Relaxed structures from a DFT study of these cases:
- an O vacancy with added NH near the interface of amorphous Al2O3 on β-Ga2O3(-201)
- an O vacancy near the interface of amorphous Al2O3 on β-Ga2O3(-201)

They can include metastable forms and reference structures, such as a clean host or a free molecule. Learned potentials proposed many of the starting structures, and made any amorphous part.

A periodic cell (Al48Ga60HNO161), relaxed in r2SCAN:
271
Lattice="10.5862 0 0 0.3246 10.5813 0 0 0 25.3893" pbc="T T T"
Al 0.453 9.947 0.029
Ga 5.968 8.689 0.13
Ga 3.675 6.667 0.221
Ga 9.873 2.263 0.347
Ga 7.821 0.153 0.417
Ga 1.683 4.244 0.45
O 3.372 4.865 0.829
O 5.444 6.949 0.79
O 7.6 9.086 1.042
O 0.977 2.68 1.093
O 0.391 5.526 1.076
O 4.761 9.961 1.109
O 9.586 0.476 1.18
O 3.876 1.919 1.247
O 6.201 4.03 1.17
O 8.384 6.143 1.166
O 6.649 1.441 1.273
O 2.607 7.701 1.288
O 10.484 8.5 1.311
O 1.845 10.438 1.318
O 8.804 3.394 1.408
Ga 6.453 5.891 2.026
Ga 4.337 3.769 2.091
Ga 2.075 1.609 2.234
Ga 1.036 7.195 2.248
Ga 8.688 8.032 2.187
Ga 3.211 9.284 2.17
Ga 5.068 0.799 2.424
Ga 7.267 2.904 2.489
Ga 9.379 4.954 2.478
Ga 10.84 10.12 2.631
O 4.936 5.316 3.135
O 2.761 3.217 3.168
O 7.119 7.366 3.16
O 3.315 0.391 3.302
O 5.502 2.532 3.34
O 9.892 6.723 3.262
O 7.666 4.644 3.363
O 2.07 6.038 3.43
O 4.286 8.195 3.42
O 1.487 8.84 3.41
O 0.627 1.083 3.492
O 9.258 9.452 3.459
O 6.454 10.261 3.515
O 8.326 1.771 3.602
O 10.52 3.936 3.57
Ga 3.781 6.503 3.96
Ga 5.986 8.54 4.019
Ga 1.657 4.365 4.073
Ga 7.794 0.107 4.159
Ga 10.009 2.271 4.153
Ga 9.753 6.894 5.133
Ga 3.192 0.532 5.159
Ga 5.377 2.658 5.198
Ga 7.559 4.779 5.211
Ga 1.38 8.965 5.251
O 4.894 0.968 5.721
O 9.265 5.218 5.729
O 0.849 7.288 5.742
O 7.075 3.091 5.753
O 3.067 9.443 5.754
O 4.222 3.853 5.94
O 1.492 4.497 5.937
O 6.407 5.974 5.944
O 3.665 6.616 5.867
O 8.606 8.068 5.948
O 5.862 8.719 5.901
O 7.687 0.269 5.999
O 2.061 1.727 5.965
O 9.871 2.401 6
O 10.792 10.179 5.982
Ga 4.852 5.392 6.943
Ga 4.099 8.361 6.942
Ga 0.504 1.145 6.988
Ga 8.107 2.037 7.015
Ga 2.679 3.263 6.976
Ga 10.29 4.153 6.988
Ga 1.9 6.243 6.957
Ga 7.053 7.5 6.96
Ga 9.233 9.6 6.988
Ga 6.255 10.492 6.975
O 9.319 0.788 8.006
O 6.549 1.453 8.008
O 0.92 2.91 7.995
O 8.733 3.581 8.015
O 3.107 5.033 7.985
O 0.351 5.669 8.006
O 5.278 7.134 7.974
O 2.528 7.789 7.958
O 7.46 9.24 7.99
O 4.717 9.899 7.983
O 1.543 0.076 8.219
O 3.724 2.199 8.205
O 5.893 4.33 8.207
O 8.086 6.434 8.211
O 10.273 8.534 8.217
Ga 3.242 0.515 8.763
Ga 5.404 2.655 8.787
Ga 7.577 4.771 8.8
Ga 9.78 6.859 8.789
Ga 1.384 8.971 8.773
Ga 5.17 7.268 9.839
Ga 9.199 0.921 9.862
Ga 0.792 3.054 9.853
Ga 2.98 5.163 9.853
Ga 7.349 9.377 9.853
O 0.306 1.372 10.415
O 2.494 3.48 10.401
O 4.672 5.599 10.427
O 6.862 7.696 10.416
O 9.04 9.819 10.413
O 5.862 0.006 10.605
O 3.122 0.651 10.624
O 8.043 2.124 10.633
O 5.292 2.783 10.648
O 10.215 4.247 10.625
O 1.825 6.353 10.648
O 4.003 8.454 10.606
O 1.256 9.106 10.632
O 7.472 4.903 10.666
O 9.669 7.003 10.653
Ga 1.354 0.292 11.631
Ga 6.482 1.54 11.642
Ga 4.642 9.996 11.619
Ga 3.531 2.422 11.661
Ga 8.668 3.669 11.652
Ga 5.696 4.542 11.695
Ga 0.261 5.775 11.672
Ga 7.89 6.644 11.698
Ga 2.455 7.883 11.653
Ga 10.086 8.75 11.664
O 1.982 1.823 12.637
O 10.702 10.307 12.627
O 4.733 1.182 12.713
O 6.915 3.303 12.719
O 4.128 3.968 12.662
O 6.326 6.076 12.697
O 8.527 8.187 12.657
O 2.879 9.62 12.663
O 7.519 0.463 12.839
O 1.297 4.69 12.845
O 9.123 5.433 12.753
O 0.692 7.55 12.773
O 5.682 8.922 12.821
O 9.692 2.619 12.877
O 3.461 6.853 12.935
Ga 9.216 0.919 13.358
Ga 0.823 3.016 13.4
Ga 7.365 9.363 13.408
Ga 2.965 5.16 13.456
Ga 5.159 7.281 13.452
Al 2.806 9.729 14.434
Al 4.674 1.214 14.518
Al 6.832 3.394 14.509
Al 9.15 5.544 14.569
Al 0.586 7.648 14.589
O 4.459 10.158 14.942
O 6.293 1.764 15.014
O 1.312 0.236 15.147
O 0.203 5.991 15.11
O 9.096 0.979 15.198
O 0.772 2.897 15.226
N 8.502 3.912 15.219
O 5.629 4.561 15.211
O 2.189 8.229 15.154
O 7.257 9.506 15.246
O 2.866 5.048 15.261
O 8.011 6.726 15.3
O 5.32 7.395 15.297
O 3.542 2.314 15.363
O 10.005 8.751 15.378
Al 6.428 6.114 15.919
Al 1.889 1.698 16.006
Al 7.315 0.655 16.11
Al 4.064 3.913 16.105
H 8.154 4.307 16.101
Al 9.702 2.681 16.218
Al 5.564 9.062 16.16
Al 10.503 10.332 16.18
Al 8.476 8.3 16.421
Al 1.366 5.158 16.45
Al 2.356 8.302 16.96
O 5.659 0.119 17.08
O 0.123 1.351 17.13
O 7.98 2.133 17.196
O 10.524 4.153 17.209
O 8.75 10.146 17.208
O 6.741 8.059 17.325
O 3.959 9.047 17.261
O 2.682 4.19 17.433
O 6.968 5.239 17.363
O 1.517 6.78 17.351
O 1.051 9.44 17.457
O 2.62 1.029 17.552
O 5.116 3.517 17.684
O 9.318 7.185 17.7
Al 4.106 0.136 17.933
Al 6.964 3.363 18.15
Al 1.094 0.41 18.29
Al 8.213 5.95 18.372
Al 3.827 4.119 18.736
Al 0.334 7.43 18.688
Al 7.811 0.594 18.771
Al 10.224 4.106 18.929
O 8.464 4.251 18.985
Al 6.63 8.29 19.101
O 6.601 1.914 19.233
O 10.698 5.753 19.562
O 2.103 7.905 19.636
O 4.352 0.445 19.684
O 4.185 5.567 19.67
O 7.473 6.814 19.719
O 4.926 8.349 19.715
O 7.553 9.658 19.669
O 9.149 0.702 19.874
O 0.463 2.877 19.874
O 10.298 8.591 19.92
O 1.171 0.171 19.962
O 3.482 2.947 20.015
Al 3.613 7.18 20.116
Al 5.188 2.064 20.314
Al 1.935 3.076 20.835
Al 9.045 9.627 20.841
Al 4.404 9.712 20.808
Al 10.526 1.281 20.899
Al 1.223 9.104 20.859
O 5.803 3.725 20.995
Al 0.321 5.831 21.31
Al 5.027 5.307 21.356
Al 7.981 6.509 21.395
O 1.66 4.668 21.681
O 9.233 5.249 21.84
O 4.086 6.872 21.807
O 2.907 9.429 21.782
O 8.633 8.05 21.919
O 10.59 10.251 21.918
O 5.367 1.482 22.009
O 1.573 1.827 21.965
O 0.896 7.335 22.008
O 6.407 6.248 22.083
O 5.54 9.322 22.093
O 9.492 2.22 22.239
O 8.133 10.568 22.31
Al 6.153 0.077 22.755
Al 5.599 3.147 22.785
O 4.285 4.426 22.79
Al 5.48 7.65 22.834
Al 8.886 3.745 22.901
Al 9.253 0.654 23.21
Al 2.64 4.766 23.184
O 7.19 3.714 23.505
Al 3.098 9.416 23.57
Al 1.735 1.723 23.688
Al 0.971 7.378 23.741
Al 8.62 8.299 23.67
O 6.914 7.97 23.999
O 3.052 0.536 24.116
O 2.055 3.411 24.162
O 2.184 6.141 24.225
O 9.857 7.048 24.242
O 4.264 8.163 24.198
O 1.518 8.959 24.27
O 0.232 1.033 24.363
O 5.27 2.43 24.43
O 9.752 4.154 24.412
O 9.404 9.736 24.401
O 6.201 10.506 24.513
O 8.254 1.678 24.682
Al 4.488 0.979 25.155
Al 6.823 2.892 25.161
Al 9.576 5.665 25.299

A periodic cell (Al48Ga60HNO161, charge +2), relaxed in r2SCAN:
271
Lattice="10.5862 0 0 0.3246 10.5813 0 0 0 25.3893" pbc="T T T"
Al 0.455 9.9 0.035
Ga 5.969 8.655 0.144
Ga 3.678 6.636 0.232
Ga 9.875 2.238 0.348
Ga 7.828 0.123 0.438
Ga 1.685 4.224 0.413
O 3.374 4.837 0.809
O 5.444 6.926 0.805
O 7.601 9.056 1.046
O 0.989 2.657 1.066
O 0.391 5.494 1.069
O 4.756 9.938 1.107
O 9.586 0.455 1.182
O 3.873 1.895 1.237
O 6.198 4 1.154
O 8.38 6.116 1.166
O 6.648 1.419 1.26
O 2.604 7.679 1.282
O 10.483 8.478 1.312
O 1.842 10.415 1.312
O 8.812 3.372 1.41
Ga 6.461 5.869 2.03
Ga 4.336 3.753 2.082
Ga 2.075 1.597 2.225
Ga 1.034 7.175 2.24
Ga 8.691 8.012 2.194
Ga 3.204 9.267 2.168
Ga 5.06 0.789 2.422
Ga 7.267 2.891 2.477
Ga 9.383 4.937 2.477
Ga 10.841 10.11 2.631
O 4.933 5.3 3.131
O 2.761 3.204 3.166
O 7.122 7.353 3.171
O 3.312 0.384 3.3
O 5.502 2.523 3.329
O 9.892 6.713 3.257
O 7.66 4.637 3.35
O 2.065 6.033 3.431
O 4.281 8.191 3.421
O 1.488 8.831 3.409
O 0.628 1.076 3.49
O 9.26 9.444 3.463
O 6.451 10.26 3.513
O 8.32 1.77 3.606
O 10.516 3.93 3.577
Ga 3.779 6.497 3.944
Ga 5.983 8.538 4.006
Ga 10.006 2.264 4.146
Ga 1.657 4.357 4.062
Ga 7.792 0.103 4.152
Ga 3.186 0.552 5.147
Ga 9.743 6.912 5.12
Ga 5.37 2.679 5.179
Ga 7.549 4.801 5.19
Ga 1.373 8.983 5.242
O 4.881 0.999 5.731
O 9.247 5.244 5.736
O 7.059 3.122 5.762
O 0.829 7.316 5.757
O 3.049 9.475 5.77
O 4.212 3.874 5.926
O 1.479 4.517 5.933
O 6.4 5.999 5.931
O 3.65 6.64 5.859
O 8.603 8.095 5.94
O 5.85 8.749 5.894
O 7.683 0.3 5.996
O 2.056 1.747 5.966
O 9.864 2.422 5.998
O 10.791 10.203 5.984
Ga 4.837 5.423 6.909
Ga 1.892 6.267 6.942
Ga 7.041 7.535 6.928
Ga 4.092 8.39 6.928
Ga 0.5 1.17 6.976
Ga 8.104 2.065 6.999
Ga 2.672 3.288 6.954
Ga 10.285 4.177 6.97
Ga 9.226 9.629 6.968
Ga 6.25 10.524 6.963
O 9.317 0.826 8.01
O 6.556 1.483 8.028
O 0.914 2.939 7.995
O 8.731 3.605 8.031
O 3.096 5.061 7.97
O 0.345 5.684 8.022
O 5.269 7.168 7.956
O 2.525 7.811 7.972
O 7.457 9.28 7.976
O 4.717 9.927 7.996
O 1.524 0.122 8.249
O 3.704 2.242 8.215
O 5.864 4.375 8.197
O 8.068 6.489 8.2
O 10.26 8.585 8.224
Ga 3.236 0.551 8.749
Ga 7.556 4.82 8.732
Ga 9.77 6.902 8.748
Ga 5.392 2.693 8.757
Ga 1.378 9.004 8.758
Ga 9.22 0.963 9.849
Ga 0.811 3.087 9.835
Ga 2.975 5.218 9.819
Ga 5.156 7.332 9.802
Ga 7.346 9.444 9.819
O 2.49 3.548 10.419
O 4.651 5.673 10.423
O 6.84 7.775 10.402
O 9.026 9.882 10.427
O 0.298 1.439 10.462
O 5.874 0.073 10.607
O 3.114 0.719 10.631
O 5.303 2.838 10.633
O 7.454 4.967 10.612
O 9.669 7.048 10.624
O 3.999 8.515 10.607
O 1.24 9.163 10.639
O 10.247 4.216 10.733
O 1.826 6.399 10.652
O 8.14 2.148 10.774
Ga 1.363 0.344 11.619
Ga 6.479 1.598 11.63
Ga 3.529 2.483 11.647
Ga 8.608 3.8 11.613
Ga 5.676 4.604 11.65
Ga 0.272 5.831 11.636
Ga 7.885 6.731 11.635
Ga 2.453 7.941 11.635
Ga 10.086 8.813 11.642
Ga 4.647 10.057 11.594
O 1.932 1.904 12.649
O 8.537 8.245 12.64
O 10.685 10.432 12.629
O 4.718 1.243 12.705
O 6.89 3.369 12.69
O 4.139 4.019 12.671
O 9.123 5.514 12.678
O 6.339 6.127 12.653
O 2.869 9.684 12.661
O 0.682 7.617 12.771
O 5.687 8.997 12.811
O 7.497 0.534 12.884
O 1.295 4.774 12.894
O 3.457 6.923 12.932
Ga 9.181 0.961 13.409
O 9.481 2.95 13.392
Ga 5.175 7.333 13.378
Ga 7.373 9.404 13.4
Ga 0.896 3.115 13.499
Ga 2.995 5.229 13.454
Al 2.833 9.751 14.426
Al 4.707 1.23 14.498
Al 6.886 3.38 14.471
Al 9.246 5.553 14.459
Al 0.616 7.667 14.579
N 8.84 3.637 14.689
O 4.483 10.182 14.934
O 6.328 1.768 14.995
O 0.259 5.992 15.097
O 2.213 8.249 15.143
O 1.365 0.266 15.186
O 9.155 0.947 15.238
O 8.116 6.685 15.229
O 5.358 7.436 15.222
O 0.892 2.943 15.315
O 5.824 4.602 15.289
O 2.968 5.076 15.27
O 7.308 9.492 15.256
O 3.634 2.336 15.4
O 10.053 8.779 15.392
Al 6.524 6.278 15.921
Al 7.33 0.687 16.139
Al 2 1.716 16.056
Al 4.17 3.946 16.111
Al 5.579 9.074 16.113
Al 9.749 2.647 16.226
Al 10.621 10.343 16.157
Al 1.424 5.128 16.436
Al 8.538 8.322 16.413
H 7.926 4.707 16.731
Al 2.409 8.264 16.937
O 7.997 2.368 16.985
O 5.678 0.089 17.066
O 0.147 1.333 17.171
O 10.454 4.169 17.196
O 4.002 9.008 17.237
O 7.366 5.296 17.259
O 1.57 6.743 17.34
O 6.73 7.909 17.262
O 8.703 10.187 17.261
O 2.744 4.123 17.417
O 1.094 9.398 17.478
O 2.661 0.992 17.585
O 5.265 3.614 17.736
O 9.391 7.271 17.688
Al 4.136 0.069 17.944
Al 1.125 0.385 18.328
Al 7.038 3.208 18.269
Al 8.586 5.919 18.542
Al 0.407 7.506 18.655
Al 3.874 4.056 18.752
Al 7.796 0.327 18.885
Al 10.218 3.948 18.929
O 8.463 4.116 19.042
Al 6.618 8.104 19.089
O 6.641 1.721 19.182
O 10.475 5.718 19.497
O 2.086 7.817 19.638
O 4.386 0.343 19.686
O 4.183 5.504 19.676
O 7.516 6.67 19.714
O 4.921 8.233 19.705
O 7.548 9.446 19.712
O 0.508 2.763 19.832
O 9.141 0.587 19.921
O 10.309 8.534 19.949
O 1.179 0.088 19.986
O 3.504 2.842 19.976
Al 3.589 7.095 20.153
Al 5.21 1.956 20.305
Al 1.964 2.991 20.824
Al 4.426 9.61 20.813
Al 10.535 1.182 20.94
O 5.829 3.628 20.924
Al 1.23 9.028 20.909
Al 9.065 9.504 20.929
Al 5.034 5.214 21.34
Al 0.278 5.781 21.276
Al 7.97 6.423 21.437
O 1.647 4.623 21.592
O 9.226 5.167 21.84
O 4.069 6.772 21.829
O 2.924 9.336 21.779
O 5.396 1.391 21.989
O 1.572 1.762 21.962
O 0.886 7.267 21.992
O 8.642 7.953 21.952
O 10.606 10.163 21.955
O 6.387 6.169 22.081
O 5.56 9.227 22.087
O 9.493 2.144 22.229
O 8.141 10.477 22.319
O 4.257 4.295 22.705
Al 5.6 3.052 22.769
Al 6.483 10.566 22.767
Al 8.882 3.663 22.91
Al 5.469 7.569 22.86
Al 2.63 4.726 23.129
Al 9.247 0.596 23.242
O 7.176 3.647 23.478
Al 3.09 9.357 23.582
Al 1.731 1.678 23.695
Al 0.962 7.316 23.737
Al 8.614 8.233 23.712
O 6.906 7.898 24.01
O 3.045 0.482 24.107
O 2.039 3.38 24.12
O 2.175 6.078 24.197
O 9.854 6.984 24.243
O 4.252 8.101 24.2
O 1.507 8.901 24.261
O 0.227 0.984 24.361
O 5.26 2.364 24.412
O 9.742 4.092 24.413
O 9.399 9.681 24.417
O 6.187 10.442 24.511
O 8.251 1.631 24.671
Al 4.476 0.922 25.16
Al 6.802 2.839 25.157
Al 9.567 5.606 25.306

A periodic cell (Al48Ga60HNO161, charge +2), relaxed in HSE06:
271
Lattice="10.5862 0 0 0.3246 10.5813 0 0 0 25.3893" pbc="T T T"
Al 0.47 9.911 0.035
Ga 5.977 8.662 0.118
Ga 3.681 6.639 0.233
Ga 7.834 0.13 0.431
Ga 9.877 2.236 0.359
Ga 1.688 4.218 0.442
O 3.374 4.839 0.818
O 5.45 6.93 0.781
O 7.609 9.06 1.025
O 0.984 2.654 1.078
O 0.401 5.499 1.07
O 4.766 9.945 1.101
O 9.593 0.455 1.176
O 3.884 1.898 1.237
O 6.201 4.003 1.155
O 8.394 6.12 1.163
O 6.653 1.424 1.255
O 2.612 7.68 1.289
O 10.489 8.483 1.314
O 1.846 10.416 1.319
O 8.809 3.376 1.405
Ga 6.453 5.876 2.019
Ga 4.337 3.753 2.082
Ga 2.073 1.594 2.231
Ga 1.036 7.184 2.245
Ga 8.689 8.017 2.186
Ga 3.212 9.271 2.157
Ga 5.059 0.791 2.416
Ga 7.264 2.896 2.473
Ga 9.373 4.942 2.474
Ga 10.839 10.106 2.628
O 4.928 5.309 3.119
O 2.753 3.209 3.157
O 7.112 7.36 3.15
O 3.309 0.385 3.298
O 5.499 2.524 3.329
O 9.886 6.714 3.258
O 7.657 4.638 3.35
O 2.062 6.032 3.433
O 4.278 8.19 3.419
O 1.477 8.829 3.412
O 9.249 9.452 3.449
O 0.616 1.076 3.485
O 6.447 10.26 3.509
O 8.314 1.772 3.603
O 10.509 3.93 3.573
Ga 3.774 6.498 3.942
Ga 5.978 8.539 3.998
Ga 7.785 0.106 4.146
Ga 9.999 2.265 4.143
Ga 1.648 4.357 4.059
Ga 3.178 0.534 5.147
Ga 9.738 6.896 5.12
Ga 5.362 2.664 5.179
Ga 7.542 4.785 5.191
Ga 1.365 8.966 5.244
O 4.872 0.984 5.723
O 9.239 5.229 5.732
O 7.05 3.108 5.757
O 0.822 7.299 5.755
O 3.041 9.456 5.764
O 4.206 3.851 5.939
O 1.472 4.499 5.931
O 6.396 5.975 5.944
O 3.645 6.622 5.858
O 8.598 8.073 5.946
O 5.844 8.729 5.888
O 7.672 0.281 5.991
O 2.049 1.722 5.975
O 9.855 2.406 5.996
O 10.784 10.18 5.993
Ga 4.824 5.407 6.912
Ga 1.878 6.25 6.945
Ga 7.029 7.519 6.926
Ga 4.079 8.372 6.928
Ga 0.486 1.152 6.973
Ga 8.089 2.049 6.998
Ga 2.658 3.27 6.953
Ga 10.27 4.16 6.971
Ga 9.213 9.611 6.965
Ga 6.236 10.507 6.959
O 9.295 0.809 8.005
O 6.533 1.47 8.014
O 0.892 2.923 7.994
O 8.709 3.596 8.019
O 3.076 5.047 7.975
O 0.325 5.673 8.015
O 5.252 7.154 7.96
O 2.505 7.798 7.964
O 7.438 9.264 7.974
O 4.698 9.916 7.983
O 1.508 0.099 8.248
O 3.684 2.221 8.217
O 5.846 4.356 8.201
O 8.051 6.473 8.204
O 10.243 8.565 8.226
Ga 3.216 0.531 8.745
Ga 7.535 4.805 8.731
Ga 5.371 2.675 8.752
Ga 9.751 6.885 8.75
Ga 1.359 8.985 8.759
Ga 9.194 0.927 9.844
Ga 0.785 3.053 9.835
Ga 2.954 5.185 9.825
Ga 5.137 7.299 9.808
Ga 7.324 9.408 9.817
O 0.273 1.401 10.446
O 2.461 3.517 10.414
O 4.629 5.642 10.421
O 6.819 7.744 10.406
O 9.003 9.847 10.419
O 5.853 0.025 10.621
O 3.09 0.679 10.627
O 5.275 2.8 10.628
O 7.431 4.942 10.613
O 9.652 7.016 10.629
O 3.981 8.475 10.622
O 1.221 9.12 10.64
O 1.815 6.355 10.692
O 8.113 2.116 10.757
O 10.229 4.177 10.75
Ga 1.334 0.309 11.609
Ga 6.452 1.567 11.616
Ga 3.499 2.445 11.641
Ga 8.577 3.764 11.6
Ga 0.241 5.798 11.647
Ga 7.853 6.699 11.648
Ga 10.06 8.778 11.639
Ga 4.62 10.02 11.603
Ga 5.643 4.576 11.659
Ga 2.439 7.907 11.651
O 1.888 1.882 12.621
O 4.086 3.996 12.642
O 8.506 8.218 12.644
O 10.652 10.4 12.611
O 4.678 1.2 12.704
O 6.864 3.328 12.667
O 9.091 5.484 12.682
O 6.303 6.099 12.661
O 2.833 9.651 12.66
O 0.642 7.593 12.791
O 5.651 8.951 12.831
O 7.478 0.506 12.863
O 1.24 4.767 12.941
O 3.44 6.9 12.973
Ga 9.157 0.923 13.407
O 9.45 2.909 13.385
Ga 5.16 7.297 13.444
Ga 7.336 9.389 13.375
Ga 0.863 3.083 13.487
Ga 2.962 5.199 13.454
Al 6.87 3.3 14.447
Al 2.785 9.716 14.422
Al 4.659 1.171 14.499
Al 9.188 5.481 14.463
N 8.825 3.571 14.635
Al 0.545 7.662 14.588
O 4.437 10.118 14.929
O 6.287 1.707 14.96
O 1.31 0.237 15.158
O 9.116 0.902 15.225
O 5.725 4.468 15.191
O 10.747 6.012 15.175
O 2.144 8.232 15.158
O 7.264 9.475 15.235
O 0.846 2.913 15.296
O 2.914 5.027 15.268
O 8.044 6.543 15.28
O 5.379 7.351 15.3
O 3.559 2.275 15.368
O 9.974 8.742 15.449
Al 6.456 6.018 15.871
Al 1.929 1.676 16.039
Al 7.288 0.71 16.142
Al 4.094 3.861 16.104
Al 9.717 2.67 16.223
Al 5.547 9.037 16.154
Al 10.584 10.34 16.166
Al 8.379 8.457 16.388
Al 1.42 5.099 16.46
O 7.966 2.367 16.921
H 9.835 6.613 16.854
O 5.627 0.111 17.026
Al 2.354 8.297 16.951
O 0.116 1.346 17.151
O 10.475 4.182 17.189
O 6.806 8.082 17.346
O 3.967 9.009 17.25
O 8.663 10.215 17.267
O 2.685 4.14 17.435
O 6.938 5.217 17.367
O 1.525 6.758 17.366
O 1.077 9.45 17.454
O 2.62 0.998 17.571
O 9.371 7.049 17.597
O 5.115 3.49 17.661
Al 4.107 0.101 17.928
Al 6.975 3.36 18.062
Al 1.088 0.408 18.323
Al 8.177 5.847 18.385
Al 3.84 4.076 18.742
Al 7.802 0.451 18.895
Al 10.237 4.057 18.937
Al 0.549 7.351 18.852
O 8.475 4.196 18.978
O 6.661 1.855 19.116
Al 6.642 8.236 19.132
O 10.738 5.696 19.583
O 4.405 0.395 19.663
O 4.208 5.523 19.666
O 7.573 6.8 19.702
O 2.151 7.848 19.66
O 4.945 8.303 19.711
O 7.57 9.568 19.75
O 9.179 0.626 19.905
O 0.493 2.825 19.853
O 10.341 8.527 19.918
O 1.193 0.123 19.981
O 3.506 2.888 19.996
Al 3.661 7.128 20.152
Al 5.25 2.02 20.274
Al 1.964 3.019 20.835
Al 4.441 9.681 20.814
Al 10.549 1.231 20.939
O 5.839 3.664 20.947
Al 1.255 9.081 20.908
Al 9.094 9.548 20.915
Al 5.061 5.241 21.35
Al 0.345 5.753 21.354
Al 8.029 6.462 21.409
O 1.694 4.609 21.677
O 9.257 5.183 21.833
O 4.122 6.806 21.82
O 2.944 9.379 21.777
O 8.686 7.99 21.939
O 10.624 10.183 21.934
O 5.438 1.421 21.959
O 1.575 1.782 21.966
O 6.437 6.21 22.038
O 0.923 7.276 22.007
O 5.578 9.271 22.079
O 9.505 2.163 22.241
O 8.171 10.502 22.328
O 4.311 4.346 22.75
Al 6.186 0.021 22.76
Al 5.626 3.074 22.763
Al 5.51 7.605 22.836
Al 8.896 3.683 22.917
Al 9.27 0.614 23.246
Al 2.679 4.718 23.184
O 7.197 3.66 23.487
Al 3.121 9.377 23.578
Al 1.744 1.687 23.697
Al 0.996 7.334 23.748
Al 8.645 8.257 23.695
O 6.936 7.921 23.989
O 3.064 0.5 24.103
O 2.071 3.376 24.155
O 2.218 6.1 24.209
O 9.882 7.003 24.24
O 4.288 8.13 24.185
O 1.538 8.919 24.264
O 0.243 0.994 24.363
O 5.283 2.369 24.401
O 9.756 4.119 24.411
O 9.428 9.695 24.411
O 6.204 10.457 24.503
O 8.268 1.641 24.676
Al 4.497 0.935 25.156
Al 6.818 2.848 25.157
Al 9.585 5.626 25.304
